Computed values

At the DFT (PBEsol) level, ordered Hf0.5Ti0.5Ge in Pmma shows a longest distance from Ge to its first shell of neighbours of 3.093 Å. According to DFT (PBEsol), ordered Ge0.25Si0.75 in P2/m (under biaxial strain of +1.6% in the (001) plane) has a longest distance from Ge to its first shell of neighbours of 2.450 Å and a strain normal to the (001) plane of -0.776 %. According to DFT (PBEsol), ordered Si0.5Ge0.5 in Imm2 (under biaxial strain of -1.5% in the (100) plane) has a longest distance from Ge to its first shell of neighbours of 2.435 Å and a strain normal to the (100) plane of 0.818 %. According to DFT (PBE), ordered NiSi0.25Ge0.75 in Pm (under biaxial strain of +2% in the (001) plane) has a longest distance from Ge to its first shell of neighbours of 2.905 Å and a strain normal to the (001) plane of -2.199 %. According to DFT (PBE), ordered Ta5Ge1.5Si1.5 in Fmm2 (+0.8% [100] uniaxial strain) has a longest distance from Ge to its first shell of neighbours of 2.719 Å and a mean transverse strain of -0.230 %. According to DFT (PBEsol), Ni2Pt4Ge3 in Amm2 (+1% [001] uniaxial strain, lateral dimensions fixed) (remark: doubtful) has a longest distance from Ge to its first shell of neighbours of 2.699 Å. At the DFT (PBEsol) level, ordered TiSi0.75Ge0.25 in P2/m (under biaxial strain of +2.4% in the (001) plane) shows a longest distance from Ge to its first shell of neighbours of 3.021 Å and a strain normal to the (001) plane of -2.173 %. According to DFT (PBE), Ni2Pd2GeSi3 in Pm (under biaxial strain of -1% in the (001) plane) has a longest distance from Ge to its first shell of neighbours of 2.672 Å and a strain normal to the (001) plane of 1.099 %. At the DFT (PBE) level, GeSiCSn in Pmm2 (external pressure of 16 GPa) shows a longest distance from Ge to its first shell of neighbours of 2.600 Å and a change in volume of -12.82 %. According to DFT (PBEsol), Si2GeO6 in C222 has a longest distance from Ge to its first shell of neighbours of 1.733 Å. According to DFT (PBE), Ti3NbSi2Ge2 in Pmmm (+1.5% [001] uniaxial strain) has a longest distance from Ge to its first shell of neighbours of 2.987 Å and a mean transverse strain of -0.614 %. According to DFT (PBE), ordered Sn1.5Ge2.5C in Imm2 (under biaxial strain of +3% in the (001) plane) has a longest distance from Ge to its first shell of neighbours of 2.647 Å and a strain normal to the (001) plane of -2.701 %. At the DFT (PBEsol) level, SnSi3C2Ge2 in Pmm2 (+1.5% [010] uniaxial strain) shows a longest distance from Ge to its first shell of neighbours of 2.439 Å and a mean transverse strain of -0.447 %. At the DFT (PBEsol) level, TiHfGe2Si2 in F222 shows a longest distance from Ge to its first shell of neighbours of 2.915 Å. At the DFT (PBEsol) level, NiPdGeSi in Pm (+0.8% [100] uniaxial strain) shows a longest distance from Ge to its first shell of neighbours of 2.802 Å and a mean transverse strain of -0.343 %. According to rev-vdW-DF2, Ge4SSe3 in Pm (-0.5% biaxial strain in the (001) plane) has a longest distance from Ge to its first shell of neighbours of 2.600 Å and a strain normal to the (001) plane of 0.136 %. According to rev-vdW-DF2, Ge2NF in Aem2 (at 3 GPa) has a longest distance from Ge to its first shell of neighbours of 2.048 Å and a change in volume of -4.706 %. According to DFT (PBEsol), Ge2N2O in Cc (-0.5% [010] uniaxial strain) has a longest distance from Ge to its first shell of neighbours of 1.859 Å. At the DFT (PBEsol) level, GeSi2 in Cm (+1% [100] uniaxial strain) shows a longest distance from Ge to its first shell of neighbours of 2.470 Å and a mean transverse strain of -0.229 %. According to DFT (PBE), Pt3PdGeSi3 in Pm (-3% biaxial strain in the (010) plane) has a longest distance from Ge to its first shell of neighbours of 2.942 Å and a strain normal to the (010) plane of 3.719 %. At the DFT (PBEsol) level, ordered NiGe0.125Si0.875 in Pm (under biaxial strain of +1% in the (100) plane) shows a longest distance from Ge to its first shell of neighbours of 2.740 Å and a strain normal to the (100) plane of -0.974 %. At the DFT (PBEsol) level, orthorhombic PtGe (under biaxial strain of -0.5% in the (001) plane) shows a longest distance from Ge to its first shell of neighbours of 2.649 Å and a strain normal to the (001) plane of 0.570 %. At the DFT (r2SCAN) level, ordered Sn0.6Ge0.4 in P4/mbm (+0.5% [110] uniaxial strain) (remark: doubtful) shows a longest distance from Ge to its first shell of neighbours of 3.292 Å. At the DFT (PBE) level, ordered Sn0.5Ge0.5O2 in P2/c (under biaxial strain of +2% in the (001) plane) shows a longest distance from Ge to its first shell of neighbours of 1.990 Å and a strain normal to the (001) plane of -1.509 %.